Computed values

We ran optB88-vdW on GeS<sub>2</sub> in #122 (remark: doubtful: it relaxed to a cell whose proportions differ from the given one's by over 8%; without LO-TO splitting) and found that its top zone-centre optical mode is 377 1/cm. We ran MACE-MPA-0 (machine-learned potential) on FeCoPd2 in I-4m2 and found that its Voigt–Reuss–Hill shear modulus is 58.24 GPa, its modulus of elasticity (Hill average) is 157.3 GPa, its c<sub>11</sub> is 206.6 GPa, its c<sub>12</sub> is 175.5 GPa, its c<sub>13</sub> is 142.8 GPa and its c<sub>33</sub> is 241.5 GPa.